Compound & Symmetry & System & Theory & Density of states within about 0.4 eV of the Fermi energy [states/eV per atom] \\
\hline
Sc8TiC6 & P1 & distant pair & HSE06 hybrid DFT & 0.527 \\